DFT results

At the rev-vdW-DF2 level, SiHI2 adsorbed on Ni/Si-terminated NiSi(111) precovered with 1.9 Me-amd per nm² (1.54 nm² cell, Me-amd: N,N'-dimethylacetamidinate) (remark: this method missed its lab check on clean surfaces; the layer rearranges into a higher form than its reference, and a lower one may exist; an adsorbed state may be short-lived; the search may have missed a lower arrangement of the layer; the clean surface's cell may differ in width) shows a change in adsorption energy relative to the clean surface (positive = weaker binding) of 0.09 eV.
At the r²SCAN+rVV10 level, the etch step *Zn + *SH + HCl(g) → *Zn-Cl + H2S(g) (HCl turning SH into H2S; once the site has reacted with 1 HCl) on bare ZnS(110) of the F4̄3m zinc-blende polymorph (in-plane supercell area: 1.22 nm2) shows an interatomic Zn-Cl distance in the activated complex (bond made by the reaction) of 2.30 Å, an interatomic S-H distance in the activated complex (bond made by the reaction) of 1.52 Å, a Cl-H separation at the saddle point (bond broken in the reaction) of 1.71 Å, a length of the shortest of 3 scissile S-Zn bonds in the transition-state geometry of 2.44 Å, a S–Zn separation at the saddle point (longest of 3 bonds broken in the reaction) of 3.60 Å and a lower bound on the barrier's imaginary frequency along the reaction coordinate at the transition state of 57 cm-1.
At the HSE06 (partly with r²SCAN force constants) + T-matrix and Boltzmann transport level, Ti_i in zinc-blende BP (defect charge +1, spin moment 3 μB, concentration 1·10²⁰ cm⁻³, neglecting scattering by free electrons and holes) (remark: the same calculation in r2SCAN missed its lab check on dopants that give free carriers; leaves out scattering by the defect's spin or reorientation) shows a lattice thermal conductivity at 300 K with a boundary scattering length of 20 nm of 24.1 W/m·K, a lattice thermal conductivity at 300 K with a boundary scattering length of 100 nm of 51.1 W/m·K and a lattice thermal conductivity at 300 K with a boundary scattering length of 1000 nm of 101 W/m·K.
According to rev-vdW-DF2, subsurface interstitial N beneath the ferromagnetic Ni(111) surface (energetically most favourable site 2.15–4.3 Å into the slab, at 2.1 N atoms per square nanometre) has a maximum host-atom displacement Δr_max of 0.16 Å and a host-lattice strain energy of 0.41 eV.
According to hybrid DFT (HSE06), a vacancy on the C site near the SiO2-on-4H-SiC(11-20) interface (on the 4H-SiC side, 0.7 Å from interface 1, site with 4 Si nearest neighbors) (remark: one site in one model; includes a wider rearrangement of the stack; not converged with the cell's size; this method missed its lab check) has a vertical charge transition level (charge +2 to +1) above the valence-band maximum of 4H-SiC of 2.37 eV, a relaxation energy after the vertical transition from charge +2 to +1 of 1.19 eV, a vertical charge transition level (charge +1 to +2) above the valence-band maximum of 4H-SiC of -0.01 eV, a relaxation energy after the vertical transition from charge +1 to +2 of 1.19 eV and a mass-weighted displacement ΔQ between charge states +2 and +1 of 4.4 amu^½ Å.
According to r²SCAN + T-matrix, F_O in monoclinic HfO2 (three-coordinate oxygen site, defect charge -1) (remark: not checked against measurements; the defect's scattering is probably a little low; a charged defect's resonance can depend on the cell's size; the change in the bonds probably reaches beyond the atoms calculated; the host's anharmonic force constants fit less well than usual; sensitive to a small gap between the defect's levels) has a lowest-lying phonon scattering resonance frequency, phase-shift derived, sharp or broad of 5.6 THz.
At the DFT (PBEsol) level, the band of the Mo-O stretch of O bonded to Mo (one mode per cell) at the reacting site before the step O-H* + O-MoOCl3* → (O)2MoOCl2* + HCl (earlier: MoOCl4 binds at O-H and loses Cl as HCl) on OH-terminated amorphous SiO2 (4.1 OH nm⁻²) (slab model with a cell area of 1.5 nm²) (remark: such values missed their lab check in r2SCAN+rVV10; one small patch, and a learned potential made the glass) shows a harm. freq. of 1029 cm-1.
According to r²SCAN-D4/SMD//B3LYP-D4, the aqueous cleavage of the Si-Sb bond of SiF3-SbH2 (a cluster model of antimony-doped silicon) by F⁻ (3 additional explicit water molecules, 1 M etchant, associative mechanism) (remark: this method missed its lab check; rough, as its top isn't a saddle) has a Gibbs energy of activation at 25 °C taken as the largest increase from the reactants or any preceding minimum of 32.1 kJ mol⁻¹ and a log10 of the pseudo-first-order Eyring rate constant per bond in s⁻¹ at 25 °C and 1 mol/L etchant of 7.2.